formula & symmetry & system & theory & computed widest gap near the Fermi level [eV] & computed gap between filled and empty levels [eV] & experimental value \\
\hline
GaAl2F9 & Cmmm & Cl substituting for F (site 4 of 4), 1 in 18 & PBE & 4.508 & 4.508 & - \\
Li2NbSbO6 & R3 & Pb substituting for Li (6-fold site), 1 in 8 & r2SCAN & 1.748 & 0.000 & - \\
Al5As6Ga & #25 & substitutional S impurity at the As site (site 2 of 4), 1/12 substitution & PBE+D3(BJ) & 1.230 & 0.000 & - \\
CuLaOS & #129 & substitutional Se impurity at the S site, 1/8 substitution & PBEsol & 1.555 & 1.555 & undoped CuLaOS (ZrCuSiAs type, P4/nmm): band gap 3.1 eV (direct) \\